DFT results

GGA-PBEsol gives Al3 Ga1 N4 (space group P3m1, no. 156) (-1.5% biaxial strain in the (0001) plane) a lattice parameter along the a axis of 3.083 Å, a c of 10.16 Å, a calculated density of 4.103 g/cm³, a mean nearest-neighbor separation of 1.887 Å, a minimum distance from Al to its nearest neighbors of 1.880 Å and a distance from Al to its farthest first-shell neighbor of 1.896 Å.
PET-OMat-S (machine-learned potential) gives C1 Ge3 Ru4 (space group R3, no. 146) a lowest zone-centre optic mode frequency (negative when imaginary) of 98.49 cm⁻¹.